1. C5 Cr2 Hf2 Nb1 (R3m, No. 160), moments aligned ferromagnetically: DFT (PBE) near-Fermi-level density of states (DOS, window half-width ≈ 0.4 eV) 0.415 states/eV per atom, spin polarization ratio near the Fermi energy 30.48 %, maximum local spin moment 1.562 Bohr magnetons
2. Hf1 Mo2 N6 W3 (P-3m1, No. 164), -2% equibiaxial strain in (0001): DFT (PBEsol) near-Fermi-level density of states (DOS, window half-width ≈ 0.4 eV) 0.389 states/eV per atom, strain energy Es 19.13 meV atom⁻¹, mean in-plane stress (negative in compression) -14.99 GPa